1. CdMgSSe (P3m1), (11-20) surface, 6.3 Å film: PBEsol E_vac − E_VBM 6.2 eV
2. Sb2SSeTe(010) surface (P2_1/m), 4.1 Å thick layer: HSEsol calculated minimum direct energy gap 2.436 eV
3. ScCuP2 (P4/nmm), (100) surface, 5.4 Å film: PBE electronic DOS in a window of about ±0.2 eV centered on the Fermi energy 0.446 states/eV per atom
4. NbWSi4 (Cmmm), neutral silicon-site vacancy (VSi) (next to 3 Nb, 5 Si and 2 W), 36-atom cell, μi = μi(pure element): PBEsol E_form 3.4 eV
5. ordered Ga0.5Al0.5N(11-20) surface (P3m1), 6.3 Å thick layer: PBEsol conduction band minimum below the vacuum level 3.6 eV
6. BeBrCl (Ima2): HSE06@PBE calculated E_gap 7.0 eV
7. LaSbTe(100) surface (P4/nmm), 4.4 Å thick layer: PBE E_vac − E_VBM 4.7 eV
8. ordered Sn0.5Si0.5O2 (Cmmm): LDA (remark: doubtful: it includes the strain energy of another functional's geometry) formation enthalpy -2.4 eV per atom
9. SnO2 (P3221), (0001) surface, 10.4 Å film: PBE E_vac − E_VBM 7.1 eV; vs experimental value: SnO2 (P42/mnm): ionisation energy = 8.6 eV
10. ordered AlP0.5As0.5 (R3m), neutral phosphorus-site vacancy (VP), 28 atoms per supercell: PBE+D3(BJ) total spin moment per cell 1 Bohr magnetons, max. atomic spin moment ms 0.057 Bohr magnetons
11. Ni2SbTe2 (P6_3/mmc), neutral tellurium-site vacancy (VTe), 30-atom cell, μi = μi(pure element): r2SCAN+rVV10 (remark: doubtful: it includes the strain energy of another functional's geometry) E_form 1.9 eV
12. Al2AsSb (R3m), (11-20) surface, 6.2 Å film: LDA conduction band minimum below the vacuum level 5.2 eV
13. Ga6P3SbAs2 (Pm): MACE-MPA-0 (machine-learned potential) VRH shear modulus G 36.05 GPa, E_Hill 91.89 GPa, Γ-point frequency of the computational cell's topmost phonon branch 346.3 1/cm, E_mix (ref. Ga2PAs and Ga2PSb, both Pm) 9.553 meV atom⁻¹, VRH Poisson's ratio 0.275, Vickers hardness predicted by an empirical model 5.444 GPa
14. NiCu (P-6m2), Fe substituting for Ni (site 3 of 3), 6.67% Fe: PBEsol (remark: doubtful) spin polarization near EF -43.00 %
15. TiSn3S7Se (Cm): PET-OMat-S+D3(BJ) (machine-learned potential) volume 22 Å³ per atom
16. ScSn3 (P63/mmc), (0001) surface, 11.3 Å film: vdW-DF-cx (remark: doubtful: it includes the strain energy of another functional's geometry) surface energy γ 0.6 J m-2